r2SCAN predicts that Pd8Al2S (No. 12) has a stiffness matrix element C44 of 38.8 GPa, a stiffness matrix element C55 of 37.2 GPa, a stiffness matrix element C66 of 49.0 GPa, a stiffness matrix element C15 of -18.9 GPa, a stiffness matrix element C25 of 18.9 GPa and a stiffness matrix element C35 of -1.8 GPa.

r2SCAN predicts that Sr3MgZn (No. 63) has a shear modulus of elasticity of 12.4 GPa, a modulus of elasticity in tension of 30.6 GPa, a Poisson ratio (ν) of 0.23, a theoretical density of 3.12 g/cm³, a K of 19.0 GPa and an A^U of 0.15.

r2SCAN predicts that HfZrNi4 (No. 216) has a shortest Ni–Ni distance of 2.43 angstrom, a Hf–Ni nearest-neighbor distance of 2.86 angstrom and a Zr–Ni nearest-neighbor distance of 2.86 angstrom.

r²SCAN+rVV10 gives PtGeTe4 (No. 12) a stiffness matrix element C44 of 23.7 GPa, a stiffness matrix element C55 of 15.1 GPa, a stiffness matrix element C66 of 34.8 GPa, a stiffness matrix element C15 of -5.4 GPa, a stiffness matrix element C25 of -6.3 GPa and a stiffness matrix element C35 of -13.3 GPa.

r2SCAN gives YZn2Al3 (No. 12) a reflectance at 450 nm of 67 %, a reflectance at 550 nm of 65 %, a reflectance at 633 nm of 65 % and a reflectance at 650 nm of 65 %.

r²SCAN+U gives NaLi2NpBr8 (P-1) a magnetization M of 0.00 μ_B/atom.

r2SCAN predicts that Sr2PtTiO6 (No. 87) has an n-type DOS effective mass of 1.8 m_e, a CB effective density of states at 300 K of 6.3e+19 cm⁻³, an energy separation to the next conduction band of 0.14 eV, a hole effective mass mp* of 2.0 m_e, a density-of-states mass md* for holes of 8.1 m_e and an effective density of states in the valence band at 300 K of 5.8e+20 cm⁻³.

r2SCAN gives KGa3 (No. 119) an n-type DOS effective mass of 3.0 m_e, a CB effective density of states at 300 K of 1.3e+20 cm⁻³, an energy separation to the next conduction band of 0.36 eV, a hole effective mass mp* of 0.24 m_e, a density-of-states mass md* for holes of 2.1 m_e and an effective density of states in the valence band at 300 K of 7.9e+19 cm⁻³.

HSE06 gives Na3PO4 (No. 31) a theoretical bandgap of 5.78 eV.

r2SCAN gives Pr2Zn5Sn (No. 63) a mean atoms-in-molecules (AIM) basin volume for Pr of 21.9 Å3, a mean atoms-in-molecules (AIM) basin volume for Zn of 18.3 Å3 and a mean atoms-in-molecules (AIM) basin volume for Sn of 31.8 Å3.

r2SCAN predicts that NiAgZn4 (No. 12) has a stiffness matrix element C46 of -5.6 GPa.

r2SCAN predicts that Ba5Cu (No. 8) has a per-atom electron population of the occupied Ba(5p) states of 6.0, a barium 5p band centre (filled states only, Fermi level at zero) of -14.64 eV, a per-atom electron population of the occupied Cu(3d) states of 9.9 and a copper 3d band centre (filled states only, Fermi level at zero) of -2.80 eV.